compound	space group	case	functional	remark	result
Ba2Pt6BSb	R-3m	neutral Ba interstitial, 30-atom cell, from the pure elements	r2SCAN+SOC	doubtful: it includes the strain energy of another functional's geometry	defect formation energy 1.3 eV
TiMoAl2	Imm2	(010) surface, 12.6 Å film	HSE	doubtful: it includes the strain energy of another functional's geometry	surface formation energy 2.0 J m-2
Zn3TeS2	Cmc21	-	DFT-LDA	doubtful: it includes the strain energy of another functional's geometry	enthalpy of mixing ΔH_mix from the P63mc end members ZnTe and ZnS 29.02 meV/atom
Cu2HgSnTe4	I-42m	Cr substituting for Hg, 1 in 4	GGA-PBEsol	doubtful: it includes the strain energy of another functional's geometry	substitution energy E_sub 1.1 eV
ScRhCuSi2	I-4m2	-	HISS	-	mean density of states in a window of roughly ±0.2 eV centred on E_F 0.470 states/eV per atom
K5H3F2	C2/m	(110) surface, 14.6 Å film	r²SCAN	-	EA 0.5 eV
PtCuAl	P-3m1	-	EAM (force field)	without LO-TO splitting	highest-frequency Γ mode without LO–TO splitting 282 cm^-1
Sr3Cu2Ge3	Cmcm	(110) surface, 7.9 Å film	GGA-PBEsol	-	surface formation energy 1.0 J m-2
Pd8AgGa2	C2/m	-	r2SCAN+SOC	-	mean density of states in a window of roughly ±0.4 eV centred on E_F 0.508 states/eV per atom
MnFe2PdNi2	P4/mmm	(110)-oriented surface, 5.5 Å film	HSE	-	work function Φ 4.5 eV
TaWSi4	P4/mmm	-	HSE	-	computed VBM–CBM gap 0.0 eV
Sc3CoAl3Sn2	P31m	Al-site In, 1 in 9	rev-vdW-DF2	doubtful: it includes the strain energy of another functional's geometry	substitution energy E_sub 0.7 eV
La5PtZn4	P4/mmm	(101) surface, 14.5 Å film	optB88-vdW	-	mean density of states in a window of roughly ±0.2 eV centred on E_F 1.011 states/eV per atom
PdCu8	I4/mmm	(100)-oriented surface, 11.5 Å film	r²SCAN	-	surface formation energy 1.8 J m-2
MoCo5	P-62m	(10-10)-oriented surface, 7.5 Å film	r2SCAN+SOC	-	work function Φ 4.5 eV
Ir2CoAl4	R-3m	(0001)-oriented surface, 13.3 Å film	optB86b-vdW	doubtful: it includes the strain energy of another functional's geometry	surface formation energy 1.7 J m-2
ordered In0.875Ga0.125As0.625Sb0.375	R3m	neutral In on the As site (site 2 of 5), 48-atom cell, from the pure elements	r2SCAN+rVV10	doubtful: it includes the strain energy of another functional's geometry	defect formation energy 2.1 eV
ordered Sr0.5Ca0.5MoO4	I-4m2	-	HSE	-	computed maximum gap around the Fermi energy 5.504 eV; computed E_gap (HOMO-LUMO) 5.504 eV
TaNb2Mo5C8	Pm	-	r²SCAN	-	mean density of states in a window of roughly ±0.4 eV centred on E_F 0.452 states/eV per atom; enthalpy of mixing ΔH_mix from the Fmm2 end members Ta3NbC4 and NbMo3C4 -0.586 meV/atom
Mg2AuSn	P4/mmm	(110)-oriented surface, 6.9 Å film	HSE	-	work function Φ 4.2 eV
YCo2Si2	I4/mmm	(100)-oriented surface, 5.7 Å film	HISS	-	work function Φ 4.1 eV
HgZn3SeTe3	Amm2	Al substituting for Zn (next to 1 Se and 3 Te), 1 in 12	HSE	doubtful: it includes the strain energy of another functional's geometry	substitution energy E_sub 1.0 eV
Hf2S	P63/mmc	Mo substituting for Hf, 1 in 16	vdW-DF-C09	doubtful: it includes the strain energy of another functional's geometry	substitution energy E_sub 1.9 eV
lead tetroxide	Pbam	Pb-site Tl (site 1 of 2), 8.33% Tl	r²SCAN	-	length of lattice vector c 3.470 Å; average bond length at the dopant site (6 nearest neighbors) 2.291 Å; relative change in mean atomic volume -0.916 %
Ti9Al4Ga2	Cm	-	N12	doubtful: it includes the strain energy of another functional's geometry	enthalpy of mixing ΔH_mix from the R-3m end members Ti3Al2 and Ti3Ga2 5.109 meV/atom
Pd3Te8	R-3	-	WC	-	mean density of states in a window of roughly ±0.4 eV centred on E_F 0.521 states/eV per atom
Pb3SnSSe3	Cm	(010)-oriented surface, 10.6 Å film	r²SCAN	-	EA 3.7 eV
In4Te2SeS	R3m	As substituting for Te (site 1 of 2), 1 in 8	DFT-LDA	doubtful: it includes the strain energy of another functional's geometry	substitution energy E_sub 1.1 eV
LaYO3	P3m1	neutral O vacancy (3-fold site), 30-atom cell, from the pure elements	MACE-MPA-0+D3(BJ) (machine-learned potential)	-	defect formation energy 5.9 eV
wolframite-type magnesium tungsten oxide	-	W-site Lu, 1 in 8	HSE	doubtful: two programs disagree under PBEsol	substitution energy E_sub 4.4 eV
CsBiO2	C2/c	neutral Bi vacancy, 32-atom cell	r²SCAN	-	total spin moment per cell 1 μ_B; largest atomic spin magnetic moment 0.283 μ_B
Ca5ZnIn4	P4/mmm	(110) surface, 8.0 Å film	GGA-PBEsol	doubtful: the cells may differ in a second way, such as a distortion that only some of them made, so their differences needn't come from the stated change	mean density of states in a window of roughly ±0.2 eV centred on E_F 0.748 states/eV per atom